Simulation summary

low quartz (silica), vacancy-H pair (V_O–Hᵢ), charge +1, atom: Si with 4 O at 1.58 to 1.82 Å, part of the defect
functional: r²SCAN
ground-state q_Bader(Si): 3.21 e
change in Si Bader charge relative to the perfect crystal: -0.02 e